{"compound": "a-In-Zn-O (cation ratio In:Zn = 1:3)", "system": "O atom (neighbours Zn at 1.98 Å (which has 4 O), Zn at 1.99 Å (4 O), Zn at 2.06 Å (3 O), In at 2.10 Å (5 O); 2.74 Å from the defect) at an O vacancy (charge 0; the missing O was bonded to 2 In and 2 Zn; nearest metals Zn at 1.6 Å, Zn at 1.8 Å, In at 1.9 Å, In at 2.8 Å and Zn at 2.9 Å)", "method": "r2SCAN with half a core hole", "remark": "such values missed their lab check; a learned potential made the glass", "change in oxygen K-edge X-ray absorption onset energy from that of the same atom without the defect [eV]": -0.28, "O K-edge absorption centroid shift relative to the same atom without the defect [eV]": -0.17}
{"compound": "Co at the Σ7 (111) twist grain boundary in fcc Cu", "system": "substitutional solute on the Cu site, 0.86 atoms nm⁻²", "method": "PBEsol", "remark": "the solute's site lies off the boundary plane; the solute changed the boundary's structure", "m_Co, magnetic moment of the Co solute [μ_B]": 1.22}
{"compound": "an O vacancy with added N near the interface of amorphous HfO2 on amorphous In3GaZn2O8", "system": "0.1 Å into the amorphous HfO2 from interface 1", "method": "HSE06", "remark": "one site in one model; a metastable level; this method missed its lab check", "(+2/+1) charge transition level above the VBM of amorphous In3GaZn2O8 [eV]": 1.12, "(+1/0) charge transition level above the VBM of amorphous In3GaZn2O8 [eV]": 2.04, "(0/-1) charge transition level above the VBM of amorphous In3GaZn2O8 [eV]": 1.54}
{"compound": "Pd2Si (10-10)", "space_group": "#189", "system": "outer planes as cut: Pd/Si/Pd/Pd at depths of 0.0/0.4/0.7/1.9 Å", "method": "rev-vdW-DF2", "remark": "not checked against measurements", "work function φ [eV]": 4.86, "observed": "Pd2Si (P-62m): work function = 5.1 eV"}
{"compound": "MoCl4 + H2 → MoH2Cl4 (gas phase, oxidative addition)", "method": "transition-state theory with Eckart tunneling on PBE0-D3(BJ)//ωB97X-D3(BJ)", "remark": "the same calculation in ωB97M-V missed its lab check on rates; part of the path wasn't followed, so the barrier may be higher; needs a change of spin, so may be far slower; may be far slower at low pressure", "common logarithm of the limiting high-pressure second-order rate constant in cm³/(molecule·s) at 100 °C via the singlet pathway": -40.0, "common logarithm of the limiting high-pressure second-order rate constant in cm³/(molecule·s) at 200 °C via the singlet pathway": -34.0, "common logarithm of the limiting high-pressure second-order rate constant in cm³/(molecule·s) at 300 °C via the singlet pathway": -30.2, "common logarithm of the limiting high-pressure second-order rate constant in cm³/(molecule·s) at 400 °C via the singlet pathway": -27.4}
{"compound": "zinc-blende BAs", "system": "Ni_i, dopant-favourable growth limit, μ_Ni − μ_Ni(elemental) = -0.82 eV", "method": "r2SCAN with HSE06 band edges", "remark": "a lower state may be missing; the defect may not keep this charge in a larger cell; not checked against measurements", "formation energy (charge +2, Fermi level at VBM) [eV]": 4.04}
{"compound": "gaseous MoO2Cl(OH2)", "system": "name: aquachlorodioxomolybdenum", "method": "ωB97M-V//ωB97X-D3(BJ)", "remark": "not checked against measurements; a ground state's spin is unsure", "adiabatic electron affinity EA_ad (anion fragments into a weakly bound complex) [eV]": 2.00}
{"compound": "atomic H adsorbed on dried amorphous SiO2, with strained, exposed Si and 1.4 free OH per nm²", "system": "surface concentration 0.69E14 cm-2", "method": "HSE06-D3//r2SCAN+rVV10", "remark": "the same calculation in r2SCAN+rVV10 missed its lab check; one small patch, and a learned potential made the glass; the surface is metastable, as it has a lower form; a bond of the surface opens", "adsorption energy, defined as E(adsorbate/surface) − E(surface) − E(free adsorbate) [eV]": -1.48, "adsorption energy per half H2 molecule consumed, free H2 as reference [eV]": 0.78}
{"compound": "clean Ni(100)", "system": "surface Ni atom (bonded to 8 Ni; level with the surface's top heavy atom; one of 16 alike)", "method": "r2SCAN ΔSCF on r2SCAN+rVV10 geometries", "remark": "about the mean of a spin-split line", "ΔEB(Ni 2p3/2) relative to the substrate line [eV]": -0.60, "initial-state component of the Ni 2p3/2 binding energy shift with respect to the substrate line [eV]": -0.56, "final-state contribution to the Ni 2p3/2 core-level shift relative to the substrate peak [eV]": -0.04}
{"compound": "w-Al0.67Sc0.33N:Y with Y at 2.08% of cation sites", "system": "no applied stress, one quasirandom Al31Sc16YN48 supercell, lowest-energy route found for polarity inversion of 48 f.u., path unconstrained", "method": "PBEsol", "remark": "not checked against measurements", "energy barrier to polarisation reversal, ΔEb [meV per formula unit]": 59.3}
{"compound": "reaction N2H4* → 2 NH2* on Mo(110) precovered with 1.7 PhEt per nm²", "system": "1.75 nm² cell, PhEt: ethylbenzene", "method": "r2SCAN+rVV10//rev-vdW-DF2", "remark": "the same calculation in rev-vdW-DF2 missed its lab check on clean surfaces' barriers; the search may have missed a lower arrangement of the layer; any barrier to entering the layer is left out", "saddle-point energy with respect to the gaseous reactant [eV]": -0.99}
{"compound": "RuO4 adsorbed on W(110)-(2×1)-O with 0.5 ML O in threefold hollows", "system": "coverage 0.88 per nm², reacted: split into RuO2 (on W) and 2 × O (on W), 2 Ru-O bonds opened", "method": "rev-vdW-DF2", "remark": "not checked against measurements; other products may be lower", "reactive adsorption energy from the gas (negative if exothermic) [eV]": -8.94}